DFT results

We ran r2SCAN on HSE06 geometries on the Y–Nb complex (Y_Zr–Nb_Zr) in m-ZrO2 (charge +1, spin 1/2, about C1 symmetry, nucleus: Zr with 7 O at 2.07 to 2.19 Å, 2.19 Å from the atom with the most spin) (remark: the isotropic part lacks core polarization; in a test radical the isotropic part was over 25% off the all-electron value) and found that its ⁹¹Zr anisotropic hyperfine coupling constant b (A∥ = a + 2b) is 0.44 MHz.

We ran r2SCAN on HSE06 geometries on Co on Hf's site in HfZrO4 (Pc) (polar orthorhombic phase, Hf and Zr in alternate (001) planes, charge -1, spin 2, about C1 symmetry, nucleus: Zr with 7 O at 2.00 to 2.29 Å, 3.54 Å from the atom with the most spin) (remark: hardly checked against measurements for such a metal; the isotropic part lacks core polarization; in a test radical the isotropic part was over 25% off the all-electron value) and found that its ⁹¹Zr anisotropic hyperfine coupling constant b (A∥ = a + 2b) is -0.46 MHz.